Calculated properties

Formula, Symmetry, System, Theory, Remark, Average nearest-neighbor distance [Å], Separation of the film's two opposite outermost atomic planes [Å], Closest atom–atom distance [Å]
palladium diselenide (PdSe2), "Pa-3, No. 205", "(010) surface, 12.5 Å thick", DFT (PBEsol), -, 2.459, 10.83, 2.399
Pb2SSe, R-3m, "(11-20) surface, 4.3 Å film", DFT (PBE), -, 2.762, 1.947, 2.730
indium gallium zinc oxide (InGaZnO4), "R3m, No. 160", "(11-20) surface, 6.6 Å thick", DFT (PBEsol), -, 1.938, 5.232, 1.850
ScInGa2O6, P-3m1, "(10-10) surface, 5.7 Å film", DFT (PBEsol), -, 1.942, 4.950, 1.801
GaAlN2, R-3m, "(11-20) surface, 4.4 Å film", DFT (PBE), -, 2.028, 2.989, 1.982
Zr2CN, "P4/mmm, No. 123", "(110) surface, 4.6 Å thick", DFT (PBEsol), -, 2.203, 2.295, 2.176
W5Mo2, Fmmm, "(100) surface, 7.9 Å film", DFT (PBE), -, 2.588, 6.162, 2.490
Mn2B, I4/mcm, "(101) surface, 8.0 Å film", DFT (PBE), doubtful, 2.085, 6.678, 1.972